compound; case; functional; remark; result
amorphous InGaZnO₄ (a-InGaZnO₄); O atom (bonded to 2 Ga and 1 Zn at 1.93 to 1.97 Å), defect-free, quenched sample 4; r2SCAN with semicore states; "such values missed their lab check; a learned potential made the glass"; C_Q(¹⁷O) 5.39 MHz
amorphous In-Ga-Zn oxide (In:Ga:Zn = 3:1:2); "O atom (bonded to 2 In and 2 Zn; 3.44 Å from the defect) at interstitial H (charge -1; as a hydroxyl; nearest metals Zn at 2.3 Å, Ga at 2.4 Å, Zn at 2.7 Å, In at 2.8 Å and Ga at 2.8 Å)"; HSE06 on r2SCAN geometries; "such values missed their lab check; a learned potential made the glass; it may ionize in a larger cell; metals trap two of the electrons, and in HSE06 such forms are almost never as stable as charge +1; includes a lasting rearrangement of the glass"; C_Q(¹⁷O) -2.23 MHz
amorphous In-Ga-Zn-O (In:Ga:Zn = 1:1:4); "O atom (bonded to 4 Zn; to 1 In and 3 Zn without the defect; 2.78 Å from the defect) at interstitial H (charge -1; as a hydroxyl; nearest metals Zn at 2.2 Å, Zn at 2.7 Å, In at 2.7 Å, Zn at 2.7 Å and Zn at 2.8 Å)"; HSE06 on r2SCAN geometries; "such values missed their lab check; a learned potential made the glass; it may ionize in a larger cell; metals trap two of the electrons, and in HSE06 such forms are almost never as stable as charge +1"; C_Q(¹⁷O) -2.11 MHz
amorphous In-Ga-Zn oxide (In:Ga:Zn = 2:1:2); "O atom (bonded to 4 In; 2.57 Å from the defect) at interstitial H (charge -1; as H on metal; nearest metals Ga at 1.7 Å, In at 1.9 Å, In at 3.0 Å, Ga at 3.0 Å and In at 3.2 Å)"; HSE06 on r2SCAN geometries; "such values missed their lab check; a learned potential made the glass; usually not the lowest form at this charge"; C_Q(¹⁷O) -2.00 MHz
In-Zn-O in the amorphous phase (In:Zn at. ratio 1:5); O atom (bonded to 1 In and 3 Zn at 1.97 to 2.20 Å), defect-free, quenched sample 2; HSE06 on r2SCAN geometries; "such values missed their lab check; a learned potential made the glass"; C_Q(¹⁷O) 2.36 MHz
amorphous In-Ga-Zn oxide (In:Ga:Zn = 1:3:6); O atom (bonded to 2 Ga and 2 Zn at 1.85 to 2.16 Å), defect-free, quenched sample 4; DFT-r2SCAN; "such values missed their lab check; a learned potential made the glass; the sign means little, as η is near 1"; "C_Q(¹⁷O) -3.57 MHz; EFG asymmetry parameter η 0.90"
amorphous In-Ga-Zn-O (In:Ga:Zn = 2:1:1); "O atom (bonded to 3 In and 1 Ga; 2.50 Å from the defect) at interstitial H (charge +1; as a hydroxyl; nearest metals In at 2.6 Å, In at 2.8 Å, Ga at 2.8 Å, In at 2.9 Å and Ga at 3.1 Å)"; HSE06 on r2SCAN geometries; "such values missed their lab check; a learned potential made the glass"; C_Q(¹⁷O) 2.59 MHz
amorphous In-Zn oxide (In:Zn = 2:1); "O atom (bonded to 3 In and 1 Zn; 3.53 Å from the defect) at interstitial H (charge +1; as a hydroxyl; nearest metals Zn at 2.3 Å, In at 2.6 Å, In at 2.6 Å, Zn at 2.6 Å and In at 2.9 Å)"; LAK on r2SCAN geometries; "such values missed their lab check; a learned potential made the glass"; C_Q(¹⁷O) 2.33 MHz